compound	symmetry	case	expt.	theory	remark	result
MgZnAl₄O₈ (magnesium zinc aluminum oxide)	F4̄3m, cubic	-	-	PBEsol	-	E_f -2.92 eV/atom
kotulskite (PdTe)	P63/mmc	-0.75% biaxial strain in the (0001) plane	-	LDA	-	D(E) averaged from about 0.2 eV below to about 0.2 eV above EF 0.483 states/eV per atom; mean Fermi speed 5.930 10⁵ m/s; E_strained − E_unstrained 1.528 meV per atom; mean in-plane normal stress in the tension-positive convention -1.441 GPa
ZrTiGe₂ (zirconium titanium germanide)	R3̄m, rhombohedral	-	-	PBE	-	atomic volume 19.1 Å³/atom
ScAl2N3	P3m1	+1% uniaxial strain along [0001]	-	MACE-MPA-0 (machine-learned potential)	-	E_strained − E_unstrained 0.905 meV per atom; uniaxial normal stress (compression negative) 2.418 GPa
RbO₃Cl	R3m, rhombohedral	-	formation enthalpy -93.8 kcal/mol (298 K)	PBEsol	-	E_f -0.85 eV/atom
NiAs-type PtSn	P63/mmc	-1.2% biaxial strain in the (0001) plane	-	PBEsol	-	product of resistivity and electron mean free path in the ab plane 8.499 10⁻¹⁶ Ω m²; bulk resistivity × MFP, c direction 15.93 10⁻¹⁶ Ω m²; E_strained − E_unstrained 4.858 meV per atom; mean in-plane normal stress in the tension-positive convention -3.365 GPa
Au₂S (gold sulfide)	Pn3̄m, cubic	pressurized to 1 GPa	-	r2SCAN	-	calculated direct band gap 2.382 eV
SrCaO2	P4/mmm	-	-	LDA	-	compression modulus 115 GPa
TiN (titanium nitride)	-	in the TiC lattice	unstrained TiN (Fm-3m): longitudinal speed of sound 9.4 km/s (Brillouin scattering), transverse speed of sound 5.72 km/s (Brillouin scattering); unstrained TiN (cubic, Fm-3m): C44 163 GPa, Poisson's ratio 0.19; unstrained TiN (rock-salt (B1), Fm-3m): Debye temperature 636 K	PBEsol	-	C44 159.5 GPa; νH 0.203; longitudinal wave speed cL in a polycrystal 9.355 km/s; aggregate shear-wave velocity VS 5.712 km/s; Debye characteristic temperature from elastic data 874.6 K
L12 ScPd3	Pm-3m	-	-	PBEsol	-	C44 96.74 GPa; νH 0.315; longitudinal wave speed cL in a polycrystal 5.171 km/s; aggregate shear-wave velocity VS 2.688 km/s; Debye characteristic temperature from elastic data 360.4 K
LiBGeO₄	I4̄, tetragonal	+0.8% biaxial strain parallel to (001)	-	r2SCAN+rVV10	doubtful	orientationally averaged effective hole mass (harmonic average) 4.111 m0
hcp Zn	P6₃/mmc, hexagonal	(0001) in-plane biaxial strain of +2.4%, no out-of-plane cell relaxation	-	PBEsol	-	average nearest-neighbor distance 2.697 angstrom; smallest first-neighbour distance of zinc 2.697 angstrom; distance from zinc to the furthest atom in its first coordination sphere 2.806 angstrom